## acac adsorbed on Al/Ir-terminated IrAl(110), acac: acetylacetonate
r2SCAN+rVV10//rev-vdW-DF2 results
remark: the same calculation in rev-vdW-DF2 missed its lab check
formation energy w.r.t. CH4(g) + H2O(g) + H2(g): 4.37 eV

## HCN/γ-TiAl(110) (Al-terminated)
detailed balance with unit sticking on RPBE//rev-vdW-DF2 results
remark: the same calculation in rev-vdW-DF2 missed its lab check on binding energies
log₁₀ of the desorption rate coefficient in s⁻¹ at 200 °C: -0.1
log₁₀ of the desorption rate coefficient in s⁻¹ at 300 °C: 2.9
log₁₀ of the desorption rate coefficient in s⁻¹ at 400 °C: 5.0

## (10-10)-oriented GaN with an otherwise clean surface and −3.0% in-plane biaxial strain, reaction NH3(g) + CH3* → NH2* + CH4(g) (exchange with a surface group; the molecule's H atom bonds to the surface group's C atom, and the rest of the molecule stays on the surface) at a surface Ga atom, a neighbouring N bears H, 1.24 nm² cell
transition-state theory on RPBE//r2SCAN+rVV10 results
remark: not checked against measurements
decadic logarithm of the rate per available site in 1/s, from the gas phase over the barrier, at 1 Torr and 700 °C: -0.7
decadic logarithm of the rate per available site in 1/s, from the gas phase over the barrier, at 1 Torr and 900 °C: -0.2
decadic logarithm of the rate per available site in 1/s, from the gas phase over the barrier, at 1 Torr and 1100 °C: 0.2
base-10 logarithm of the rate constant (s⁻¹) at 700 °C, with the adsorbed state as the initial state: 5.5
base-10 logarithm of the rate constant (s⁻¹) at 900 °C, with the adsorbed state as the initial state: 6.9
base-10 logarithm of the rate constant (s⁻¹) at 1100 °C, with the adsorbed state as the initial state: 7.8

## an isolated pair of neutral Xe and Ir atoms, lowest electronic state found, spin-unrestricted
scalar-relativistic r2SCAN results
spin-squared expectation value ⟨S²⟩ at 1.5 Å: 0.76
spin-squared expectation value ⟨S²⟩ at 1.6 Å: 0.76
spin-squared expectation value ⟨S²⟩ at 1.8 Å: 0.77
spin-squared expectation value ⟨S²⟩ at 2 Å: 0.75
spin-squared expectation value ⟨S²⟩ at 2.2 Å: 0.76
spin-squared expectation value ⟨S²⟩ at 2.4 Å: 0.79

## O_i in a TiN(001)/a-Al2O3/TiN(001) stack with 5.2 extra O atoms/nm², 2.1 Å from the electrode's outer plane at interface 2, 8.6×10¹³ per cm²
PBEsol results
remark: one site in one model; the defect moves or rebonds away from this site; includes another atom's leaving its site
electron transfer to the electrode from the defect (QTAIM/Bader), number of electrons: -1.44
QTAIM atomic charge of O: -1.35 e

## Ni-terminated Ni2Si(100) surface (δ phase, cell edges b < a < c) dosed with Ni(CO)4 and then SiH2I2 during thermal ALD of Ni2Si, doses: 10 Pa for 2 s then 100 Pa for 10 s, with 5 s purges
a mean-field microkinetic model on rev-vdW-DF2 (worse than guessing on published processes) results
remark: this model missed its lab check; growth from the precursor alone may be false; the model has no sink for the precursor's carbon, so any that stays limits growth; some by-products' volatility is assumed; saturation is unsure, as dense layers rebuild the surface; by-products leave only because the model's crowding weakens their binding; unlimited, CVD-like growth from an endless supply of gas, off the film's composition, with solid C favoured
net Ni deposition per ALD cycle at 400 °C: 160000 atoms/nm²
net Si deposition per ALD cycle at 400 °C: 310000 atoms/nm²

## hydroxylated hexagonal La2O3(0001), with 10.0 OH per nm², etch step *La + *OH + HBr(g) → *La-Br + H2O(g) (HBr turning OH into H2O), 1.20 nm² cell
ωB97M-V//r2SCAN+rVV10 results
remark: not checked against measurements; a higher saddle may lie on the way; a lower path may exist; the saddle covers only a later part of the step; the saddle may be that of another motion; the surface has many forms, and lower ones may exist; the surface is metastable, as it has a lower form
activation energy referenced to the starting configuration of the path: 0.79 eV
energy of the transition state relative to the isolated reactants: -1.41 eV

## Al,Ta co-doped antipolar orthorhombic Pbca HfO2 with 6.25% Al and 6.25% Ta on the cation sites, stress-free, one quasi-random Hf28Al2Ta2O64 cell
HSE06 on r2SCAN+rVV10 geometries results
remark: not checked against measurements
calculated E_gap (counting any defect levels): 5.34 eV